Simulation summary

Formula	Case	Functional	Remark	Result
m-HfO2 (111) slab in vacuum (P21/c, 5 cation layers)	unpassivated	r2SCAN+rVV10	not checked against measurements; the k-mesh can miss a band edge	ionisation energy (mean of both faces) 7.18 eV; electron affinity E_vac − E_C (avg. of both sides) 2.64 eV; computed energy band gap (counting any surface states) 4.54 eV
Pca2_1 ZrO2 (100) slab in vacuum (8 cation layers)	c-axis polarization, 2 H2O added to each side of the slab, in-plane cell area 26 Å²	HSE06 on r2SCAN+rVV10 geometries	not checked against measurements; sensitive to the arrangement of H; the k-mesh can miss a band edge	ionisation energy (mean of both faces) 7.10 eV; electron affinity E_vac − E_C (avg. of both sides) 1.48 eV; computed energy band gap (counting any surface states) 5.62 eV
a free-standing (111) film of 5 cation layers cut from monoclinic (P21/c) Hf0.5Zr0.5O2	Hf and Zr in alternate planes, at -3% biaxial strain, bare	r2SCAN+rVV10	not checked against measurements; the k-mesh can miss a band edge	IE (higher-E_vac face) 7.33 eV; ionisation potential referenced to the lower of the two faces' vacuum levels 7.29 eV; electron affinity of the surface with the higher vacuum level 2.73 eV; χ (surface with lower E_vac) 2.69 eV; computed energy band gap (counting any surface states) 4.60 eV
Pca2_1 Hf0.5Zr0.5O2 (001) slab in vacuum (6 cation layers)	polar axis c, Hf and Zr in alternate planes, 1×2 cell, with 2 × (OH⁻ added on the positive face and H⁺ added on the negative face), doped with 2 Gd for Hf and 1 O vacancy per 53 Å² cell, dopants in the outermost cation layer at the polarization's positive face	one-shot HSE06 on r2SCAN+rVV10 orbitals and geometries	not checked against measurements; includes a lasting rearrangement of the host; sensitive to the arrangement of H; the k-mesh can miss a band edge; 4f levels left out	ionization potential (IP) on the positive-polarization side 7.26 eV; IP (P⁻ surface) 6.28 eV; E_vac − E_CBM at the positive polar face 2.30 eV; electron affinity of the negative polar surface 1.32 eV; computed energy band gap (counting any surface states) 4.96 eV
free-standing Al2O3(100) (θ parent phase, C2/m, thickness of 6 cation layers)	hkl for a 11.8 × 2.9 × 5.6 Å cell, adsorbate-free, in-plane cell optimized, areas quoted as cleaved	HSE06 on r2SCAN+rVV10 geometries	this method missed its lab check; the k-mesh can miss a band edge	ionization energy from the bulk VBM averaged over both surfaces 7.82 eV
a free-standing (001) film of 6 cation layers cut from β (C2/m) Ga2O3	indexed on a 12.2 × 3.0 × 5.8 Å cell, 2×1 cell, with 2 H2O taken up on each face per 37 Å² cell	r2SCAN+rVV10	not checked against measurements; sensitive to the arrangement of H; the k-mesh can miss a band edge	ionisation energy (mean of both faces) 7.07 eV; electron affinity E_vac − E_C (avg. of both sides) 3.80 eV; computed energy band gap (counting any surface states) 3.27 eV
a free-standing (11-20) film of 10 cation layers cut from wurtzite (P63mc) ZnO	at -2% biaxial strain, bare	r2SCAN+rVV10	not checked against measurements; the k-mesh can miss a band edge	ionisation energy (mean of both faces) 6.20 eV; electron affinity E_vac − E_C (avg. of both sides) 4.75 eV; computed energy band gap (counting any surface states) 1.44 eV
a free-standing (100) film of 10 cation layers cut from brookite (Pbca) TiO2	indexed on a 9.2 × 5.4 × 5.1 Å cell, bare	one-shot HSE06 on r2SCAN+rVV10 orbitals and geometries	not checked against measurements; the k-mesh can miss a band edge	ionisation energy (mean of both faces) 8.72 eV